compound, space group, theory, result
Ca2Ag4F9, C2/c, r2SCAN, avg. Bader vol. (Ag) 18.7 Å³; avg. Bader vol. (Ca) 11.6 Å³; avg. Bader vol. (F) 13.6 Å³
RbCuThTe3, Cmcm, HSE06, theoretical band-gap energy 1.7 eV
BiMn3O8, P4332, HSE06, theoretical band-gap energy 1.6 eV
CuPS3, P4_2/mnm, r2SCAN, B/G 2.02; longitudinal sound velocity vL 4.18 km s⁻¹; transverse wave speed cT 2.28 km s⁻¹; average speed of sound 2.55 km s⁻¹; Debye temperature 274 K; amorphous limit of the lattice thermal conductivity 0.64 W/mK
La2NiRhO6, C2/m, r2SCAN+U, magnitude of the Ni quadrupole coupling constant 0.907 MHz; highest ν_NQR(Ni) 0.466 MHz; principal EFG component Vzz at the Rh site -17.0 ×10²¹ V/m²; EFG asymmetry parameter η at the Rh site 0.02
BiCu6Se6, Pnma, r2SCAN, Fermi-level DOS projected onto Bi 6s orbitals (per eV per Bi atom) 0.013; Fermi-level DOS projected onto Bi 6p orbitals (per eV per Bi atom) 0.060; Fermi-level DOS projected onto Cu 3d orbitals (per eV per Cu atom) 0.26; Fermi-level DOS projected onto Se 4p orbitals (per eV per Se atom) 0.32
K3USn2Se6, C2/m, r2SCAN+rVV10, average volume per atom 30 Å³ per atom
SrZrGe2O7, C2, r2SCAN, Zr 4d electron count per atom (filled states) 1.7; occupied Zr 4d band centre relative to the VBM -2.84 eV; Ge 4s electron count per atom (filled states) 0.5; occupied Ge 4s band centre relative to the VBM -6.79 eV; Ge 4p electron count per atom (filled states) 1.0; occupied Ge 4p band centre relative to the VBM -3.70 eV
MnSnF6, Fm-3m, r2SCAN+U, Sn–F nearest-neighbor distance 1.97 Å; Mn–F nearest-neighbor distance 2.10 Å
C12H10CuN6S2, C2/c, r2SCAN+rVV10, H 1s electron count per atom (filled states) 0.6; occupied H 1s band centre relative to the VBM -7.01 eV; S 3p electron count per atom (filled states) 4.3; occupied S 3p band centre relative to the VBM -2.48 eV
Hf6PdBi2, P-62m, r2SCAN, heat of formation -0.3 eV per atom
LaAgZnGa2, I-4m2, r2SCAN, Re εr at 633 nm wavelength 1.4; Im(ε) at 633 nm 17
C10H6Br6HgN2, C2/m, r2SCAN+rVV10, Hg–Br nearest-neighbor distance 2.76 Å
CsCuTc2O8, P-3, r2SCAN, valence-band separation Ev1 − Ev2 0.04 eV
Li3CoMnO6, C2, HSE06, max abs(m) in Mn atomic spheres 2.58 μ_B; max abs(m) in Co atomic spheres 1.70 μ_B
RaMnN2, Cmce, r2SCAN, "highest spin moment in any atom-centred sphere 1.98 μ_B; altermagnetic stabilisation energy, min E_other − min EAM -181 meV per magnetic atom"
Cu2Co3Mn3O16, Cm, r2SCAN+U, magnetic moment per atom 0.2 μB per atom
calcium digermanide, P-3m1, r2SCAN, bulk resistivity times mean free path along the axis where the product is largest 102 ×10⁻¹⁶ Ω m²
Ra2BiTaO6, C2/m, r2SCAN, heat of formation -2.7 eV per atom
Heusler Pd2TiIn, -, r2SCAN, lightness (L*) 76; a* -9; CIELAB b* 12; C*ab 15
C12H12O4, P2_1, r2SCAN, r2SCAN-calculated gap in the absence of spin-orbit effects 2.09 eV
NbNi12Al3, P4/mmm, r2SCAN, average volume per atom 11 Å³ per atom
RbHgPaCl6, P-31c, r2SCAN+rVV10, heat of formation -1.9 eV per atom
C17H14CuN3S, P-1, r2SCAN+rVV10, C 2p electron count per atom (filled states) 2.7; occupied C 2p band centre relative to the VBM -5.82 eV; S 3p electron count per atom (filled states) 4.3; occupied S 3p band centre relative to the VBM -3.90 eV